Relaxed structures from a DFT study of P at the coincidence interface of Cu(111) with Al-terminated α-Al2O3(0001)

They can include metastable forms and reference structures, such as a clean host or a free molecule. Learned potentials proposed many of the starting structures, and made any amorphous part.

A periodic cell (Al32Cu95O48P), relaxed in r2SCAN with the first 29 atoms held:
176
Lattice="8.8491 2.1896 0 -6.3208 6.5688 0 0 0 25.072" pbc="T T T"
O 0.329 1.472 20.946
O -5.209 5.547 20.946
O 1.09 8.306 20.946
O -2.054 2.278 20.986
O 4.766 2.576 20.965
O 2.378 3.343 20.965
O -0.176 3.919 20.971
O -2.837 4.761 20.971
O 4.236 5.027 20.965
O 1.584 5.838 20.986
O -0.777 6.645 20.971
O -3.319 7.209 20.986
Al 1.89 1.812 21.514
Al 6.335 2.918 21.514
Al -1.263 5.108 21.515
Al 3.155 6.215 21.514
Cu -2.489 2.88 23.58
Cu 0.013 2.957 23.582
Cu -3.765 5.079 23.582
Cu 1.279 5.161 23.58
Cu -2.58 7.284 23.58
Cu -0.038 7.289 23.582
Cu 2.517 2.939 23.73
Cu 5.046 2.898 23.73
Cu 3.817 5.109 23.73
Cu 1.235 0.764 23.788
Cu 7.571 2.875 23.788
Cu 2.574 7.307 23.788
Cu -1.263 5.108 23.91
Cu 3.793 2.126 0.646
Cu -1.233 2.162 0.641
Cu -3.761 6.487 0.631
Cu 1.253 6.51 0.637
Cu 6.332 2.107 0.675
Cu 1.266 2.155 0.686
Cu -2.54 4.284 0.672
Cu 0.063 4.317 0.669
Cu 2.551 4.342 0.657
Cu 5.085 4.316 0.653
Cu 3.831 6.521 0.682
Cu -1.263 6.561 0.689
Cu 2.545 8.709 0.724
Cu 2.552 1.345 2.699
Cu 0.029 1.364 2.735
Cu 5.079 1.366 2.73
Cu -1.229 3.55 2.706
Cu 1.307 3.548 2.727
Cu 3.825 3.541 2.702
Cu 6.362 3.542 2.697
Cu -5.021 5.731 2.727
Cu -2.498 5.726 2.703
Cu 0.023 5.735 2.708
Cu 2.554 5.741 2.704
Cu 5.083 5.722 2.728
Cu 1.289 7.917 2.725
Cu 1.303 0.571 4.778
Cu -2.477 2.763 4.76
Cu 0.044 2.775 4.773
Cu 2.578 2.764 4.765
Cu 5.105 2.771 4.77
Cu 7.63 2.765 4.776
Cu -3.745 4.958 4.772
Cu -1.222 4.957 4.767
Cu 1.304 4.963 4.767
Cu 3.834 4.952 4.762
Cu -2.491 7.14 4.762
Cu 0.041 7.145 4.771
Cu 2.569 7.14 4.778
Cu -1.204 1.985 6.828
Cu 1.321 1.985 6.809
Cu 3.848 1.98 6.815
Cu 6.382 1.987 6.831
Cu -2.469 4.178 6.816
Cu 0.053 4.183 6.831
Cu 2.589 4.188 6.811
Cu 5.125 4.176 6.816
Cu -3.744 6.367 6.843
Cu -1.209 6.364 6.819
Cu 1.317 6.364 6.844
Cu 3.854 6.362 6.82
Cu 2.573 8.533 6.84
Cu 0.081 1.17 8.849
Cu 1.367 3.424 8.834
Cu 3.876 3.399 8.837
Cu -1.215 7.785 8.847
Cu 2.593 1.214 8.903
Cu -1.208 3.409 8.874
Cu 6.414 3.414 8.909
Cu -4.992 5.574 8.894
Cu -2.461 5.591 8.876
Cu 0.082 5.557 8.904
Cu 2.617 5.596 8.9
Cu 5.15 5.581 8.856
Cu 1.317 7.763 8.948
Cu 0.173 2.612 10.746
P -0.136 6.906 10.777
Cu 5.09 2.587 10.908
Cu 2.602 2.654 10.907
Cu -3.647 4.758 10.882
Cu 3.912 4.844 10.867
Cu 1.377 0.43 10.983
Cu -2.436 2.619 11.034
Cu 7.793 2.604 11.033
Cu 2.725 7.019 11.027
Cu -1.157 4.756 11.056
Cu 1.375 4.819 11.12
Cu -2.456 7.013 11.072
Cu 0.914 6.952 12.679
Cu -0.729 2.875 12.797
Cu 6.345 3.129 12.803
Cu 3.717 3.577 12.806
Cu -3.784 5.985 12.845
Al 0.02 0.066 13.611
Al -3.183 3.359 13.628
Al 4.389 1.117 13.657
Al 1.262 4.421 13.674
O 5.961 1.507 14.292
O 0.744 2.901 14.334
O -4.243 4.522 14.318
O 2.828 4.736 14.347
O 0.19 5.608 14.342
O 2.037 7.293 14.306
O -1.086 1.186 14.376
O 3.356 2.31 14.369
O -1.648 3.654 14.396
O 5.225 4.023 14.382
O -2.389 6.19 14.379
O -4.777 6.949 14.36
Al 1.876 1.867 15.304
Al -1.263 5.149 15.314
Al 3.159 6.239 15.282
Al 6.31 2.943 15.393
Al -0.646 2.59 15.636
Al 3.776 3.682 15.639
Al -3.797 5.872 15.639
Al 0.63 6.953 15.596
O 0.505 1.51 16.545
O 2.276 3.215 16.549
O 4.145 5.213 16.542
O 1.782 5.887 16.528
O -0.87 6.51 16.539
O 3.543 7.591 16.533
O 2.869 0.836 16.554
O 7.292 1.902 16.552
O 4.929 2.609 16.567
O -0.288 4.118 16.555
O 6.718 4.301 16.582
O -2.646 4.799 16.56
Al -0.005 0.018 17.46
Al 4.416 1.111 17.473
Al -3.165 3.31 17.475
Al 1.259 4.407 17.468
Al 1.892 1.843 17.914
Al 6.313 2.934 17.949
Al -1.268 5.123 17.918
Al 3.158 6.218 17.903
O -0.976 1.048 18.765
O 3.446 2.142 18.772
O 0.847 3.031 18.761
O -1.78 3.624 18.774
O 5.271 4.128 18.775
O -4.139 4.334 18.76
O 2.646 4.718 18.762
O 0.288 5.428 18.767
O -2.307 6.314 18.768
O -4.935 6.904 18.756
O 2.113 7.404 18.754
O -0.515 7.996 18.768
Al -0.635 2.561 19.809
Al 3.789 3.655 19.818
Al -3.792 5.846 19.806
Al 0.635 6.934 19.808
Al 0.002 0.001 20.029
Al 4.431 1.102 20.047
Al 1.265 4.373 20.043
Al 5.68 5.481 20.047

A periodic cell (Al32Cu94O48P), relaxed in r2SCAN with the first 29 atoms held:
175
Lattice="8.8491 2.1896 0 -6.3208 6.5688 0 0 0 25.072" pbc="T T T"
O 0.329 1.472 20.946
O -5.209 5.547 20.946
O 1.09 8.306 20.946
O -2.054 2.278 20.986
O 4.766 2.576 20.965
O 2.378 3.343 20.965
O -0.176 3.919 20.971
O -2.837 4.761 20.971
O 4.236 5.027 20.965
O 1.584 5.838 20.986
O -0.777 6.645 20.971
O -3.319 7.209 20.986
Al 1.89 1.812 21.514
Al 6.335 2.918 21.514
Al -1.263 5.108 21.515
Al 3.155 6.215 21.514
Cu -2.489 2.88 23.58
Cu 0.013 2.957 23.582
Cu -3.765 5.079 23.582
Cu 1.279 5.161 23.58
Cu -2.58 7.284 23.58
Cu -0.038 7.289 23.582
Cu 2.517 2.939 23.73
Cu 5.046 2.898 23.73
Cu 3.817 5.109 23.73
Cu 1.235 0.764 23.788
Cu 7.571 2.875 23.788
Cu 2.574 7.307 23.788
Cu -1.263 5.108 23.91
Cu -1.249 2.211 0.657
Cu 1.249 2.203 0.7
Cu 3.78 2.183 0.672
Cu 6.317 2.163 0.7
Cu -2.555 4.34 0.697
Cu 0.046 4.37 0.698
Cu 2.532 4.39 0.673
Cu 5.068 4.368 0.672
Cu -3.776 6.542 0.657
Cu -1.281 6.609 0.698
Cu 1.237 6.564 0.657
Cu 3.816 6.572 0.7
Cu 2.53 8.755 0.739
Cu 2.523 1.447 2.734
Cu -1.262 3.645 2.742
Cu 3.792 3.642 2.746
Cu 6.327 3.64 2.734
Cu -2.528 5.827 2.742
Cu -0.005 5.833 2.741
Cu 2.526 5.838 2.733
Cu -0.003 1.458 2.762
Cu 5.05 1.463 2.762
Cu 1.275 3.641 2.76
Cu -5.052 5.83 2.763
Cu 5.049 5.821 2.761
Cu 1.259 8.017 2.761
Cu 1.262 0.722 4.825
Cu -2.532 2.906 4.812
Cu -0.008 2.909 4.82
Cu 2.525 2.911 4.824
Cu 5.053 2.91 4.826
Cu 7.58 2.91 4.825
Cu -3.794 5.105 4.82
Cu -1.268 5.1 4.813
Cu 1.265 5.102 4.812
Cu 3.789 5.099 4.824
Cu -2.536 7.292 4.812
Cu 0 7.285 4.821
Cu 2.526 7.288 4.825
Cu -1.287 2.169 6.903
Cu 1.249 2.18 6.89
Cu 3.767 2.185 6.897
Cu 6.316 2.17 6.892
Cu 5.053 4.346 6.898
Cu -2.54 4.369 6.87
Cu -0.007 4.363 6.868
Cu 2.54 4.379 6.898
Cu 1.271 6.547 6.902
Cu -3.799 6.574 6.904
Cu -1.268 6.559 6.869
Cu 3.792 6.562 6.891
Cu 2.522 8.745 6.891
Cu 5 1.464 8.917
Cu -1.293 3.645 8.926
Cu 1.299 3.668 8.915
Cu -2.518 5.835 8.929
Cu -0.01 5.801 8.927
Cu 5.054 5.771 8.917
Cu -0.023 1.436 8.952
Cu 2.486 1.482 9.027
Cu 3.784 3.633 9.025
Cu 6.298 3.586 9.029
Cu -5.061 5.838 8.955
Cu 2.569 5.833 9.025
Cu 1.268 8.003 8.955
Cu 0.073 2.992 10.853
Cu -3.763 4.972 10.864
Cu -0.132 7.302 10.861
Cu -2.587 7.258 11.05
Cu 1.206 0.729 11.103
Cu 7.585 2.848 11.108
Cu -2.492 2.867 11.053
Cu -1.276 5.087 11.082
Cu 1.259 5.146 11.054
Cu 2.562 7.313 11.098
Cu 4.998 2.828 11.205
Cu 2.482 2.979 11.201
Cu 3.866 5.081 11.203
Cu -0.861 2.366 12.812
Cu -3.834 6.117 12.815
Cu 0.905 6.823 12.813
P 3.798 3.644 13.158
Al -3.126 3.463 13.441
Al 1.097 4.315 13.446
Al -1.754 7.543 13.44
Al -6.319 6.566 13.576
O 3.448 2.329 14.179
O 5.109 4.006 14.18
O 2.828 4.604 14.182
O 0.77 2.859 14.331
O -4.224 4.469 14.331
O -0.334 7.99 14.332
O -1.07 1.147 14.373
O -1.642 3.61 14.353
O 0.224 5.526 14.354
O -2.369 6.185 14.353
O -4.787 6.919 14.372
O 2.07 7.252 14.371
Al 1.86 1.832 15.287
Al 6.331 2.88 15.288
Al -1.263 5.107 15.294
Al 3.19 6.229 15.287
Al -0.647 2.556 15.603
Al -3.78 5.849 15.604
Al 0.638 6.916 15.604
Al 3.793 3.648 15.831
O 2.895 0.843 16.498
O 0.514 1.494 16.548
O 7.298 1.884 16.548
O 4.951 2.555 16.519
O 2.268 3.191 16.519
O -0.292 4.076 16.547
O 6.672 4.272 16.498
O -2.641 4.782 16.547
O 4.162 5.196 16.519
O 1.814 5.828 16.498
O -0.855 6.463 16.548
O 3.569 7.564 16.548
Al -3.138 3.297 17.472
Al 1.242 4.388 17.472
Al -6.32 6.567 17.453
Al -1.892 7.637 17.472
Al 1.886 1.816 17.92
Al 6.334 2.912 17.92
Al -1.263 5.108 17.909
Al 3.161 6.216 17.92
O -0.969 1.044 18.748
O 3.452 2.134 18.743
O 5.276 4.109 18.743
O 2.653 4.701 18.743
O -4.929 6.885 18.748
O 2.109 7.394 18.748
O 0.855 3.021 18.754
O -1.774 3.606 18.759
O -4.129 4.317 18.754
O 0.293 5.417 18.759
O -2.309 6.301 18.759
O -0.515 7.986 18.754
Al -0.633 2.555 19.818
Al 3.793 3.648 19.824
Al -3.789 5.839 19.818
Al 0.633 6.93 19.818
Al -6.32 6.568 20.034
Al 4.432 1.1 20.051
Al 1.267 4.37 20.051
Al 5.681 5.475 20.051
